Within HSE06, a boron interstitial in MgZnO2 (Pmc21, No. 26) (ordered phase of the alloy) (remark: a lower state may be missing; the host's gap may be too narrow; this method missed its lab check) is found to have a transition level above valence band (+3/+1) of 2.79 eV and a transition level below conduction band (+3/+1) of 1.07 eV.
Within PBEsol, the band of the Mo-F stretch of F bonded to Mo and W (mixed with the W-F stretch of F bonded to Mo and W; 2 modes per cell) at the reacting site after the step WF4* → WF3* + F* (earlier: WF6 dissociates at its bond to F, then the fragment gives F to the face) on bare Mo(110) (1.1 nm² cell) (remark: the product may have lower forms) is found to have a mean length of the stretching bonds of 2.150 Å.
Zinc at the aluminum position complexed with zirconium at the aluminum position in sapphire (aluminum(III) oxide) (charge -1, spin 1/2, about C1 symmetry, nucleus: Zr with 6 O at 1.96 to 2.23 Å, part of the defect and with the most spin) was studied in r2SCAN on HSE06 geometries, where its net spin on the atom (in its Voronoi cell) equals 0.698 electrons.
Within r2SCAN+rVV10//rev-vdW-DF2, the elementary step AlI3* → AlI2* + I* on the Al-terminated (110) surface of Al3Ti at a preadsorbed Al coverage of 17.1 nm⁻² (in-plane cell area 1.4 nm²) (remark: the same calculation in rev-vdW-DF2 missed its lab check on clean surfaces' barriers; the surface itself rearranges; the top lies below the separated reactants or products) is found to have an activation barrier from the adsorbed reactant of -0.06 eV.